Calculated properties

Calculations on the etch step (*O)3SiH + HF(g) → (*O)3SiF + H2(g) (HF replacing H) on α-cristobalite SiO2(101) with 4.9 Si-H per nm² (cell area 1.63 nm²) with r2SCAN+rVV10 yield a highest occupied eigenvalue of the reacted slab, referenced to the vacuum level, with no gas-phase products present of -8.30 eV, a lowest unoccupied eigenvalue of the reacted slab, referenced to the vacuum level, with no gas-phase products present of -0.94 eV and a change in outward dipole moment per cell after the reaction step and removal of any gaseous product, relative to the surface before the step of -0.15 e Å.
With r2SCAN+rVV10, we obtain for the etch step H2O2(g) → H2O (near the surface, with no covalent bond to it) + O (on the site's own Si and its neighbour Si), with the surface's Si-Si parted (the first reaction of H2O2 near the Si-Si back bond of (*Si)(*SiH)2Si(OH)) on Si(110) with a single hydrogen atom chemisorbed on each first-layer silicon atom (cell area 1.25 nm²) (remark: its k-points omit Γ, so the gap may be too wide) a HOMO level of the slab before the etch step (E_vac = 0) of -5.38 eV and a slab LUMO energy vs. vacuum before the reaction step of -3.31 eV.
Calculations on a full inhibitor layer of imidazole (bound by imidazole → C3H3N2* + H*, opening a bond of the surface) on amorphous Si3N4 with 4.3 NH2 and 4.3 NH per nm² (1.16 nm² cell, 1.7 molecules per nm²) with r2SCAN+rVV10 (remark: one more molecule would fit; one patch of a glass that a learned potential made; sensitive to the site; the slab has a lower form; this layer may not form) yield a highest occupied Kohn-Sham eigenvalue of the slab, measured from the vacuum level of -5.72 eV and a lowest unoccupied level of the slab relative to vacuum of -1.56 eV.
With r2SCAN+rVV10, we obtain for a neutral Sn atom on Si's site in H-covered Si(001)-2×1, strained by −1.5% in its plane (2.29 nm² cell) (remark: its k-points omit Γ, so the gap may be too wide) a highest occupied level of the slab (with Sn in the top atomic layer, relative to vacuum) of -4.99 eV, a lowest unoccupied level of the slab (with Sn in the top atomic layer, relative to vacuum) of -3.70 eV, a highest occupied level of the slab (with Sn in the second atomic layer, relative to vacuum) of -4.98 eV and a lowest unoccupied level of the slab (with Sn in the second atomic layer, relative to vacuum) of -3.69 eV.
With HSE06//r2SCAN+rVV10, we obtain for Si0.5Ge0.5(100)-(2×1), with one H on each dimer atom, after replacing 1.6 H per nm² by Cl (1.23 nm² supercell) (remark: one random arrangement of the alloy; r2SCAN+rVV10 missed its lab check on level shifts) a VBM position of the slab on the absolute vacuum scale of -5.63 eV and a LUMO energy of the slab with respect to the vacuum level of -3.81 eV.
Calculations on the etch step HCl(g) → Cl (on 1 Zr) + H (on 1 O) (HCl splitting its H-Cl bond, starting over Zr and O) on fluorinated monoclinic ZrO2(-111), with 18.0 F per nm² (1.33 nm² cell) with r2SCAN+rVV10 (remark: the surface is metastable, as it has a lower form) yield a HOMO level of the slab before the etch step (E_vac = 0) of -9.63 eV, a slab LUMO energy vs. vacuum before the reaction step of -4.92 eV and an outward dipole moment of the cell with the products adsorbed, relative to the unreacted surface of -0.22 e Å.
Calculations on aminated monoclinic HfO2(001), with 3.8 bridging NH2 and 3.8 bridging OH per nm², after replacing 0.9 NH2 per nm² by Br (1.05 nm² supercell) with HSE06//r2SCAN+rVV10 (remark: a rebuilt layer, which a real surface needn't reach; the starting surface has a lower form) yield a VBM position of the slab on the absolute vacuum scale of -6.34 eV and a LUMO energy of the slab with respect to the vacuum level of -1.08 eV.
Calculations on a MoS2 nanosheet one layer thick, carrying 8.6 H adatoms per square nanometre (1.40 nm² supercell) with HSE06//r2SCAN+rVV10 (remark: a rebuilt layer, which a real surface needn't reach) yield a VBM position of the slab on the absolute vacuum scale of -5.15 eV and a LUMO energy of the slab with respect to the vacuum level of -4.37 eV.